Calculated properties

Sm2Ti2O7 (space group Fd-3m) was studied in r²SCAN, where its atomic volume equals 12.2 A^3/atom. Within HSE, K2PdS (space group Cmcm) is found to have an atomic volume of 25.4 A^3/atom.